Calculated properties

1. Hf2Y4As5P (space group Cm, monoclinic): PET-OMat-S (machine-learned potential) bulk modulus K 91 GPa
2. Ta2NbMo3 (space group P4/mmm): PET-OMat-S (machine-learned potential) bulk modulus K 218 GPa
3. Cu2Mg2Ca (space group C2/m, monoclinic): PBEsol bulk modulus K 47 GPa
4. PdNb2Si2 (space group P4/mbm, tetragonal): PET-MAD-S 1.6 (machine-learned potential) bulk modulus K 199 GPa
5. Cu2Ni3Co (space group P-3m1, trigonal): r2SCAN bulk modulus K 196 GPa
6. NiRhLa2B2N2 (space group P-4m2, tetragonal): HISS bulk modulus K 175 GPa
7. Ni8Si7Ge (space group R3, rhombohedral): PET-OMat-S (machine-learned potential) bulk modulus K 172 GPa
8. TlMgCsTe2 (space group C2/m, monoclinic): PET-MAD-S 1.6+D3(BJ) (machine-learned potential) bulk modulus K 17 GPa
9. Pt2NiRh21 (space group Immm, orthorhombic): PET-OMat-S (machine-learned potential) bulk modulus K 242 GPa
10. Ni2Cu2Fe2Pd (space group P-1, triclinic): MACE-MPA-0 (machine-learned potential) bulk modulus K 160 GPa
11. In3Rh2La3 (space group C2/m, monoclinic): PBEsol bulk modulus K 67 GPa
12. Ru5Ta2W (space group Fmm2, orthorhombic): PET-OMat-S (machine-learned potential) bulk modulus K 261 GPa
13. GaAl3Hg2Se4 (space group Cm, monoclinic): PET-MAD-S 1.6 (machine-learned potential) bulk modulus K 18 GPa
14. Zn4Au4ScYSr2 (space group C2/m, monoclinic): PBEsol bulk modulus K 66 GPa
15. Cu4NiCa (space group P-6m2, hexagonal): HSE03 bulk modulus K 92 GPa
16. Ni8WMo (space group P2/m, monoclinic): PBEsol bulk modulus K 228 GPa
17. Zn6Cd6S9TeSe2 (space group P31m, trigonal): Stillinger-Weber (force field) bulk modulus K 73 GPa
18. Al2Cu5ZnCa4 (space group Amm2, orthorhombic): PBEsol bulk modulus K 67 GPa
19. BaSr2S3 (space group C2/c): HSE06 bulk modulus K 48 GPa
20. AlRu2Mo (space group P4/mmm, tetragonal): PBEsol bulk modulus K 263 GPa
21. Fe2Pd3Pt3 (space group Fmmm): SevenNet-l3i5 (machine-learned potential) (remark: not the ground state) bulk modulus K 215 GPa
22. Sc6SeS5 (space group C2/m, monoclinic): PBEsol bulk modulus K 105 GPa
23. Co2FeMn (space group I-4m2, tetragonal): SevenNet-l3i5 (machine-learned potential) bulk modulus K 180 GPa
24. Zn5Hg2S6Se (space group Cm, monoclinic): SevenNet-l3i5+D3(BJ) (machine-learned potential) bulk modulus K 68 GPa